Computed values

Compound & Space group & System & Method & Remark & Result \\
\hline
pyrochlore-type lanthanum zirconate & - & sulfur substitutional on oxygen (S_O) (next to 4 La), sublattice concentration 1/28 & TPSSh & - & calculated widest gap near the Fermi level 5.021 eV; calculated gap between filled and empty levels 5.021 eV \\
NiVO₄ & C2/m, no. 12 & - & hybrid DFT (HSE06) & - & magnetic moment 0.17 μB per atom \\
TiAl3 & P63/mmc & neutral Al-on-Ti antisite, 48-atom cell, Ti-rich & optB88-vdW & doubtful: it includes the strain energy of another functional's geometry & formation energy 1.88 eV \\
RaAs2O6 & P-31m & (10-11) surface, 3.5 Å film & DFT-PBEsol & - & electron affinity 3.03 eV \\
YbCu₂Si₂ & I4/mmm, no. 139 & (100) surface, 5.9 Å thin film & DFT (r2SCAN) & - & mean distance to the nearest neighbour 2.458 Å; distance between the film's outermost nuclei 4.293 Å; shortest distance between two atoms 2.308 Å \\
Au₃GaSn & P2₁/m, no. 11 & - & DFT-PBEsol & - & calculated band gap 0.00 eV \\
kesterite-type Cu₂ZnGeTe₄ & - & platinum substitutional on zinc (Pt_Zn), sublattice concentration 1/4 & DFT (r2SCAN) & - & substitution energy 1.06 eV \\
NaClF₂ & R-3m, no. 166 & (10-10) surface, 7.5 Å thin film & hybrid DFT (HSE06) & - & ionization energy 7.76 eV \\
MgNiSn2 & Cmmm & (100) surface, 6.9 Å film & DFT (LDA) & doubtful & density of states within about 0.2 eV of the Fermi level 0.657 states/eV per atom \\
BaSnCuSe₃ & P2₁/m, no. 11 & (010) surface, 8.3 Å thin film & v2-sregTM & - & electron affinity 3.44 eV \\
ordered GaP₀.₅As₀.₅ & P1, no. 1 & neutral arsenic on the phosphorus site (As_P) (site 2 of 4), 32-atom supercell & DFT (r2SCAN) & - & mean outward shift of the defect site's first shell of neighbours 0.059 Å; largest shift of a host atom 0.066 Å \\
Al₂GeSe & I-42d, no. 122 & (110) surface, 4.1 Å thin film & hybrid DFT (HSE06) & - & electron affinity 3.57 eV \\
Sc2SbTe & R3m & - & hybrid DFT (HSE06) & - & density of states within about 0.2 eV of the Fermi level 0.522 states/eV per atom; mean Fermi velocity 4.090 10⁵ m/s \\
SrCuGe & P-6m2, no. 187 & (11-20) surface, 8.3 Å thin film & DFT-PBEsol & - & surface energy 1.03 J/m² \\
La₂Pt₂Au & P4/mbm, no. 127 & neutral interstitial hydrogen (Hᵢ), relative to the pure elements, supercell of 30 atoms & DFT-PBEsol & - & formation energy -0.34 eV \\
IrAsTe & P2₁3, no. 198 & selenium substitutional on arsenic (Se_As), sublattice concentration 1/8 & DFT-PBEsol & - & substitution energy 0.68 eV \\